{"compound": "TmOBr", "space_group": "R-3m", "method": "r2SCAN+D4", "density [g/cm³]": 7.33, "energy above competing phases [meV/atom]": -79}
{"compound": "famatinite-type Ga0.75Al0.25As", "method": "r2SCAN+rVV10", "density [g/cm³]": 4.93, "energy above competing phases [meV/atom]": 3, "cohesive energy [eV/atom]": 3.61}
{"compound": "LuSnSe", "space_group": "P4/nmm", "method": "rev-vdW-DF2", "density [g/cm³]": 8.55, "energy above competing phases [meV/atom]": 76, "states at Fermi level [per eV per atom]": 0.36}
{"compound": "Y2BiO2", "space_group": "I4/mmm", "method": "r2SCAN+rVV10", "density [g/cm³]": 6.97, "energy above competing phases [meV/atom]": -67, "cohesive energy [eV/atom]": 6.36, "states at Fermi level [per eV per atom]": 0.12}
{"compound": "HfTa2Nb5", "space_group": "P4/mmm", "system": "no spin", "method": "DFT (r2SCAN)", "density [g/cm³]": 11.26, "cohesive energy [eV/atom]": 6.76, "states at Fermi level [per eV per atom]": 1.484}
{"compound": "InBi2", "space_group": "P-3m1", "method": "r2SCAN+rVV10", "density [g/cm³]": 9.39, "cohesive energy [eV/atom]": 2.54, "states at Fermi level [per eV per atom]": 0.494}
{"compound": "K2NaAu2", "space_group": "P42/mnm", "method": "DFT (r2SCAN)", "density [g/cm³]": 5.52, "energy above competing phases [meV/atom]": 43, "cohesive energy [eV/atom]": 2.18, "states at Fermi level [per eV per atom]": 0.28}
{"compound": "LiScPb", "space_group": "F-43m", "method": "DFT (r2SCAN)", "density [g/cm³]": 5.60, "energy above competing phases [meV/atom]": 154, "cohesive energy [eV/atom]": 3.20}
{"compound": "Ca3Hg3Sb4", "space_group": "Cmc21", "method": "DFT (r2SCAN)", "density [g/cm³]": 6.83, "energy above competing phases [meV/atom]": 12, "cohesive energy [eV/atom]": 2.44, "states at Fermi level [per eV per atom]": 0.04}
{"compound": "L21 Fe2VAl", "method": "DFT (r2SCAN)", "density [g/cm³]": 6.96, "energy above competing phases [meV/atom]": -43, "cohesive energy [eV/atom]": 4.66}
{"compound": "ScTi2N3", "space_group": "Immm", "method": "DFT (r2SCAN)", "density [g/cm³]": 5.05, "energy above competing phases [meV/atom]": 18, "cohesive energy [eV/atom]": 6.63, "states at Fermi level [per eV per atom]": 0.34}
{"compound": "tetragonal YC2", "space_group": "I4/mmm", "method": "DFT (r2SCAN)", "density [g/cm³]": 4.49, "cohesive energy [eV/atom]": 6.81, "states at Fermi level [per eV per atom]": 0.247, "expt.": "density 4.528 g/cm³ (CaC2 type), cohesive energy 6.81 eV per atom (tetragonal, atomization energy from thermochemical data at 298 K)"}
{"compound": "CsTl3Sn4TeS5", "space_group": "P21", "method": "r2SCAN+rVV10", "density [g/cm³]": 5.82, "energy above competing phases [meV/atom]": 47, "cohesive energy [eV/atom]": 3.38}
{"compound": "LiPt2Cu2", "space_group": "R-3m", "method": "DFT (r2SCAN)", "density [g/cm³]": 13.11, "energy above competing phases [meV/atom]": 60, "cohesive energy [eV/atom]": 4.44, "states at Fermi level [per eV per atom]": 0.30}
{"compound": "ordered In0.8Ga0.2Pb", "space_group": "P4/m", "method": "DFT (r2SCAN)", "density [g/cm³]": 9.23, "cohesive energy [eV/atom]": 2.61, "states at Fermi level [per eV per atom]": 0.44}
{"compound": "Li5SbO5", "space_group": "C2/m", "method": "DFT (r2SCAN)", "density [g/cm³]": 3.68, "energy above competing phases [meV/atom]": -17, "cohesive energy [eV/atom]": 4.26}
{"compound": "Sn(NH3)ICl", "space_group": "P1", "method": "rev-vdW-DF2", "density [g/cm³]": 3.53, "energy above competing phases [meV/atom]": 6}
{"compound": "AlRh3Ir8V12O48", "space_group": "C2/m", "method": "r2SCAN+U", "density [g/cm³]": 6.19, "energy above competing phases [meV/atom]": 47}
{"compound": "ScNb2N2H", "space_group": "P-3m1", "method": "DFT (r2SCAN)", "density [g/cm³]": 6.81, "energy above competing phases [meV/atom]": -6, "cohesive energy [eV/atom]": 6.15, "states at Fermi level [per eV per atom]": 0.11}
{"compound": "Ni2(PO4)F", "space_group": "Cc", "method": "DFT (r2SCAN)", "density [g/cm³]": 4.54, "energy above competing phases [meV/atom]": 15, "cohesive energy [eV/atom]": 5.08}
{"compound": "MgBe3Te4", "space_group": "P-4m2", "method": "r2SCAN+rVV10", "density [g/cm³]": 4.67, "energy above competing phases [meV/atom]": 43, "cohesive energy [eV/atom]": 3.48}
{"compound": "AlVO4", "space_group": "P-1", "method": "r2SCAN+U", "density [g/cm³]": 3.33, "energy above competing phases [meV/atom]": -32}
{"compound": "Co2Mn7N9", "space_group": "C2/m", "method": "DFT (r2SCAN)", "density [g/cm³]": 6.56, "energy above competing phases [meV/atom]": 45, "cohesive energy [eV/atom]": 4.59, "states at Fermi level [per eV per atom]": 0.23}
{"compound": "Y4CON2", "space_group": "R-3m", "method": "DFT-PBEsol", "density [g/cm³]": 5.84, "energy above competing phases [meV/atom]": 52, "states at Fermi level [per eV per atom]": 0.16}
{"compound": "Re2SiO6", "space_group": "P-31m", "method": "DFT-PBEsol", "density [g/cm³]": 9.98, "energy above competing phases [meV/atom]": 44}
{"compound": "NiMoN2", "space_group": "P63/mmc", "method": "DFT (r2SCAN)", "density [g/cm³]": 8.05, "energy above competing phases [meV/atom]": 5, "cohesive energy [eV/atom]": 5.29, "states at Fermi level [per eV per atom]": 0.07}
{"compound": "WFeSi", "space_group": "F-43m", "method": "DFT (r2SCAN)", "density [g/cm³]": 10.62, "energy above competing phases [meV/atom]": 97, "cohesive energy [eV/atom]": 5.93}
{"compound": "HfTiN", "space_group": "Cmmm", "method": "DFT (r2SCAN)", "density [g/cm³]": 9.64, "energy above competing phases [meV/atom]": 19, "cohesive energy [eV/atom]": 6.67, "states at Fermi level [per eV per atom]": 0.42}
{"compound": "MgAs2", "space_group": "Pna21", "method": "r2SCAN+rVV10", "density [g/cm³]": 3.62, "cohesive energy [eV/atom]": 3.01}
{"compound": "HgZnGeTe4", "space_group": "I-4", "method": "r2SCAN+rVV10", "density [g/cm³]": 6.46, "energy above competing phases [meV/atom]": 21, "cohesive energy [eV/atom]": 2.56}
{"compound": "ordered Ge0.5Si0.5O2", "space_group": "Cmmm", "method": "r2SCAN+rVV10", "density [g/cm³]": 5.37, "energy above competing phases [meV/atom]": 69, "cohesive energy [eV/atom]": 5.79}
{"compound": "CoNiBe2", "space_group": "P4/mmm", "method": "DFT (r2SCAN)", "density [g/cm³]": 6.59, "energy above competing phases [meV/atom]": -1, "cohesive energy [eV/atom]": 4.59, "states at Fermi level [per eV per atom]": 0.39}